We ran PBE0-D3(BJ) on the gas-phase reaction ZrHCl3 → ZrHCl2 + Cl (remark: not checked against measurements) and found that its BDE at 298 K is 493.1 kJ/mol and its reaction entropy ΔS_r (298 K, 1 bar) is 144 J/(mol K).
When gaseous Zn(tmeda)(C3H9SeSi)2 (C3H9SeSi has SMILES C[Si](C)(C)[Se-]) (from the crystal with space group P21/c, 4 formula units per primitive cell, an ordered model of a disordered crystal) is calculated with rev-vdW-DF2, the dipole moment magnitude is 6.22 D, the average Zn–Se bond length is 2.376 Å and the average Zn–N bond length is 2.254 Å.
When SiFI3* → SiI3* + F* on the Si-terminated TaSi2(10-12) surface is calculated with rev-vdW-DF2 (remark: not checked against measurements), the reaction energy with each species adsorbed separately is -0.93 eV.
We ran DD-r2SCAN on a La vacancy in rhombohedral LAO (charge-state-specific ground-state geometry) (remark: rough, as the host's stress is far from linear; not checked against measurements) and found that its relaxation volume ΔV_rel of the -3 charge state, Fermi energy at the valence band edge is 0.0 Å^3, its relaxation volume in charge state -3 with the Fermi level at the conduction band minimum is 4.0 Å^3, its linear strain dependence of the formation energy under in-plane biaxial tension on (001), defect charge -3, Fermi level pinned at the valence band edge is 52 meV/% and its strain derivative of the defect formation energy under uniaxial tension along [100], charge state -3, Fermi level at the VBM is 12 meV/%.
When a freestanding [100]-oriented nanowire, 0.79 nm in diameter, of titanium trialuminide (Al3Ti) (space group I4/mmm, no. 139) (D022 structure, 12 atoms per repeat, as Al9Ti3, 300 K, current along the wire) is calculated with PBEsol on rescaled r2SCAN geometries (remark: not checked against measurements), the ballistic-limit conductance (chemical potential shift Δμ = -0.2 eV) is 3.15 G₀, the ballistic-limit conductance (chemical potential shift Δμ = -0.1 eV) is 2.61 G₀, the ballistic-limit conductance (chemical potential shift Δμ = +0.1 eV) is 2.21 G₀ and the ballistic-limit conductance (chemical potential shift Δμ = +0.2 eV) is 2.41 G₀.
When a substitutional H impurity at the Se site in zinc(II) selenide (ZnSe) is calculated with HSE06 hybrid DFT (remark: this method missed its lab check), the q_max (stable charge states) is 1 e and the lowest charge state that is stable is -1 e.
We ran r2SCAN meta-GGA on an O atom (bonded to 1 In and 2 Ga; 3.09 Å from the defect) at interstitial H (charge -1; as H on metal; nearest metals Ga at 1.8 Å, In at 2.0 Å, Zn at 2.3 Å, Ga at 2.9 Å and In at 3.2 Å) in glassy InGaZnO4 (remark: such values missed their lab check; a learned potential made the glass; usually not the lowest form at this charge; includes a lasting rearrangement of the glass) and found that its ¹⁷O quadrupolar coupling constant C_Q is 3.84 MHz and its electric field gradient asymmetry parameter is 0.40.
We ran scalar-relativistic LDA on the isolated neutral Lu–Bi diatomic system (lowest electronic state found, head-on collision, vs. center-of-mass energy) (remark: not checked against measurements; lacks spin-orbit coupling, which matters here) and found that its r_min at 1 eV is 2.063 Å, its r_min at 3 eV is 1.980 Å, its r_min at 10 eV is 1.804 Å, its r_min at 30 eV is 1.571 Å and its r_min at 100 eV is 1.285 Å.
When a substitutional selenium atom occupying the silicon site at the (0001) stacking fault of type I3 (T2) in silicon (Si) (space group P63/mmc, no. 194) (q = 0, with respect to the same defect in the bulk) is calculated with HSE06 on r2SCAN geometries (VASP) (remark: not checked against measurements), the E_seg (hexagonal stacking, 1.2 Å from the fault midplane) is 0.123 eV and the site energy ΔE in a cubic (ABC) stacking environment, 2.0 Å from the central plane of the planar defect is -0.007 eV.
We ran ωB97X-D3(BJ) on gaseous SnMeF2⁺ (singlet, cation of: difluoro(methyl)tin) and found that its Hirshfeld charge of the tin atom is 1.15 e, its charge on the methyl ligand from Hirshfeld population analysis is 0.24 e and its Hirshfeld atomic charge of each F is -0.20 e.
When an O atom (bonded to 2 In, 1 Ga and 1 Zn; 3.45 Å from the defect) at an O vacancy (charge 0; the missing O was bonded to 2 In and 2 Zn; nearest metals In at 2.0 Å, In at 2.2 Å, Zn at 2.6 Å, Zn at 3.1 Å and In at 3.7 Å) in amorphous oxide with a metal composition of In:Ga:Zn = 2:1:2 is calculated with r2SCAN meta-GGA (remark: such values missed their lab check; a learned potential made the glass; it may ionize in a larger cell), the ¹⁷O quadrupolar coupling constant C_Q is -0.70 MHz and the electric field gradient asymmetry parameter is 0.58.
When a vacancy–H defect pair (V_Sr–H_i) in antiferrodistortive STO (charge 0, spin 1/2, about C1 symmetry, nucleus: O with 2 Ti at 1.88 to 1.98 Å and 3 Sr at 2.61 to 2.78 Å, 2.77 Å from the atom with the most spin) is calculated with PBEsol on HSE06 geometries (remark: this charge is never the stable one; some of the distortion may be the host's own; the sign means little, as η is near 1), the e²qQ/h for ¹⁷O is -0.87 MHz.
When the mean line of the regular Hf atoms inside the amorphous Hf0.5Zr0.5O2 in a stack of amorphous Hf0.5Zr0.5O2/amorphous SiO2 heterostructure is calculated with PBEsol ΔSCF on HSE06 geometries (remark: one small model of the interface), the ΔE_B(Hf 4f) relative to HfF4(g) (solid from E_VBM of a-Hf0.5Zr0.5O2, gas from E_vac) is -10.43 eV.
We ran scalar-relativistic MP2 on an isolated pair of neutral Ar and Tc atoms (lowest electronic state found, head-on collision, by centre-of-mass energy) (remark: not checked against measurements) and found that its r_min at 1 eV is 2.349 Å, its r_min at 3 eV is 1.977 Å, its r_min at 10 eV is 1.621 Å, its r_min at 30 eV is 1.335 Å, its r_min at 100 eV is 1.038 Å and its r_min at 300 eV is 0.805 Å.
We ran rev-vdW-DF2 on SiI3 adsorbed on Si-terminated t-MoSi2(112) (remark: this method missed its lab check) and found that its formation energy referenced to gas-phase HI, SiH4 and H2 is -3.58 eV.
When the reaction N-SiCl3* + N2H4 → N-SiCl2(NHNH2)* + HCl (co-reactant's ligand exchange; following N-H* + SiCl4 → N-SiCl3* + HCl; the grafted Si is bonded to one NH of the surface) on β-Si3N4(0001) with 6.0 surface NH2 and 6.0 surface NH species per square nanometre (surface supercell of 1.50 nm²) is calculated with transition-state theory on rev-vdW-DF2//r2SCAN+rVV10 (remark: r2SCAN+rVV10 missed its lab check on barriers; the products lie above the transition state), the log10 of the rate constant in s⁻¹ from the adsorbed state at 300 °C is 7.7 and the log10 of the rate constant in s⁻¹ from the adsorbed state at 400 °C is 8.5.
We ran PBE0-D3(BJ)//ωB97X-D3(BJ) on the gas-phase dissociative electron attachment e⁻ + NMe2Pr → CH3NCH2CH2CH3 + CH3⁻ (parent molecule: N,N-dimethylpropylamine) (remark: not checked against measurements) and found that its reaction threshold energy from thermochemistry at 0 K is 3.19 eV.
When the gas-phase dissociative electron attachment e⁻ + ClF2 → ClF⁻ + F is calculated with r2SCAN-D4//ωB97X-D3(BJ) (remark: not checked against measurements), the reaction threshold energy from thermochemistry at 0 K is -1.38 eV.
When H2 adsorbed on a full inhibitor layer of 3-hexyne (bound by hexyne + H* → C6H11*; 2.5 per nm²) on amorphous HfO2 with 6.7 OH per nm² (1.19 nm² cell) is calculated with ωB97M-V//r2SCAN+rVV10 (remark: r2SCAN+rVV10 missed its lab check on layers' densities and losses; one patch of a glass that a learned potential made), the energy of molecular adsorption, with negative values meaning bound is -0.16 eV.
When adsorbed NH3 on clean NiAl(110) (molecular adsorption, coverage 1.08 nm⁻²) is calculated with rev-vdW-DF2, the shortest N(adsorbate)-Al(surface) bond length is 2.09 Å.
When a Si atom (bonded to 1 O at 1.64 Å, 2 Si at 2.31 to 2.33 Å and 1 Ge at 2.37 Å; 2.4 Å into the Si0.5Ge0.5 from the interface) in a stack of SiO2 on Si0.5Ge0.5(001) biaxially strained to the Si lattice constant is calculated with r2SCAN ΔSCF on HSE06 geometries (remark: atoms' shifts narrowly missed their lab check; one small model of the interface; the alloy is an ordered stand-in; the frozen core made Si's shifts 12% too large in test molecules), the Si 2p CLS vs. mean BE inside Si0.5Ge0.5 is 0.51 eV.
When a substitutional Sb impurity at the B site in c-boron arsenide (1×10²⁰ cm⁻³ of defects in the +2 charge state, neglecting phonon-carrier scattering) is calculated with r2SCAN + T-matrix and Boltzmann transport (remark: this method missed its lab check on dopants that give free carriers), the thermal conductivity (lattice part, 200 K) is 181 W/(m K), the thermal conductivity (lattice part, 400 K) is 123 W/(m K) and the thermal conductivity (lattice part, 600 K) is 98.9 W/(m K).
We ran HISS on an O vacancy with added 2 H near the interface of HfO2 on Si(001) (0.3 Å into the amorphous HfO2 from interface 1, the upper (001) face of Si against HfO2) (remark: one site in one model; not checked against measurements) and found that its binding energy of 2 H relative to free atoms (positive = bound), in charge state +1 before and after is 4.62 eV.
When W2NiB2 (space group Immm, no. 71) (r2SCAN-optimized geometry with lattice parameters a < b < c) is calculated with DFT (PBEsol), the ballistic conductance per unit area across the (001) plane is 0.431 ×10¹⁵ S/m², the ballistic conductance per unit area across the (100) plane is 0.427 ×10¹⁵ S/m², the ballistic conductance per unit area across the (010) plane is 0.439 ×10¹⁵ S/m², the ballistic conductance per unit area across the (110) plane is 0.443 ×10¹⁵ S/m², the ballistic conductance per unit area across the (101) plane is 0.428 ×10¹⁵ S/m² and the ballistic conductance per unit area across the (011) plane is 0.438 ×10¹⁵ S/m².
When the appearance of F⁺ from gaseous AlH2F under electron impact (co-products: AlH2 + 2 e⁻) is calculated with PBE0-D3(BJ)//ωB97X-D3(BJ) (remark: not checked against measurements), the reaction threshold energy from thermochemistry at 0 K is 23.95 eV.
We ran transition-state theory on rev-vdW-DF2//r2SCAN+rVV10 on the reaction [CHO2]* + Ru(EtCp)2 → EtCp* + [CHO2]Ru(EtCp) (Ru(EtCp)2 = bis(ethylcyclopentadienyl)ruthenium) at a full inhibitor layer of HCOOH (bound by HCOOH + OH* → CHO2* + H2O; 4.1 per nm²), less one molecule per cell, on amorphous SiO2 with 4.1×10¹⁴ OH/cm² (at a gas pressure of 10 Pa, in a 1.45 nm² simulation cell) (remark: not checked against measurements; from a constrained structure, not a true saddle; one patch of a glass that a learned potential made; the constraint may raise the top; the separated products may be too high; the slab has a lower form; with estimated vibrations) and found that its log10 of the site-normalised net rate (s⁻¹) at 150 °C, parallel reactions not considered is -36.7, its log10 of the site-normalised net rate (s⁻¹) at 250 °C, parallel reactions not considered is -30.3 and its log10 of the site-normalised net rate (s⁻¹) at 350 °C, parallel reactions not considered is -25.9.
We ran r2SCAN+rVV10//rev-vdW-DF2 on a PF3 adsorbate layer on Si-terminated IrSi(011), indexed with b < a < c (A = 1.57 nm²) (remark: not checked against measurements; the surface itself rearranges; at best metastable in rev-vdW-DF2; a forced packing, past saturation; lies above a mixture of thinner and denser layers in rev-vdW-DF2) and found that its mean adsorption energy (per adsorbate, negative for favorable adsorption) at a surface density of 5.7 nm⁻² is -1.21 eV.
When the reaction AlBr* + H* → Al* + HBr* on Mo(321) is calculated with optB88-vdW//rev-vdW-DF2 (remark: the same calculation in rev-vdW-DF2 missed its lab check; only an estimate, as no saddle converged), the E_TS − E_IS, with the reactants adsorbed separately as the initial state is 2.35 eV.
When the reaction cyclo[C(C(C)(CH2))CH(O)CC(C)CHCH]* → CH2C(C)CCHCHC(C)CCHO* on Ru(0001) is calculated with optB88-vdW//rev-vdW-DF2 (remark: not checked against measurements), the reaction energy with each species adsorbed separately is -0.50 eV.
When the aqueous cleavage of the In-N bond of [In(OH)3-NH2]⁻ (a cluster model of InN in an alkali) by F⁻ (3 further explicit waters, etchant at 1 mol/L, a path on which the metal first binds the new group) is calculated with ωB97M-V/SMD//B3LYP-D4 (remark: this method missed its lab check; continuum solvation is poor at so high a charge; includes the metal's uptake of water; the metal may hold too few waters), the electronic energy of the reactant complex relative to the isolated reactants is -101.2 kJ/mol, the electronic energy of TS1 (In–F bond formation) relative to the isolated reactants is -89.1 kJ/mol, the electronic energy change from separated reactants to the intermediate in which the metal has gained a ligand other than water and the bond is still intact is -105.3 kJ/mol, the ΔE_elec of the In–N bond-breaking transition state TS2 vs. separated reactants is -77.7 kJ/mol and the ΔE_elec of the product complex vs. separated reactants is -90.1 kJ/mol.
We ran rev-vdW-DF2 on adsorbed AlCp(CH3CH(CH2)CH3)2 on the Al–Ir-terminated (110) surface of IrAl and found that its change in zero-point energy upon adsorption is -0.01 eV, its Bader net charge Q_ads is 0.02 e, its work function change upon adsorption at one adsorbate per 1.79 nm² is -0.76 eV and its highest harmonic wavenumber of the adsorbate is 3079 cm-1.
We ran rev-vdW-DF2 on SiClF3* → SiF3* + Cl* on the Si-terminated CoSi2(111) surface and found that its d_TS(Si-Cl), breaking bond is 2.19 Å, its imaginary frequency of the transition state (magnitude, rigid slab) is 125 cm-1, its net QTAIM charge on the adsorbate in the transition state is -0.20 e and its zero-point energy correction to the forward activation energy is -0.03 eV.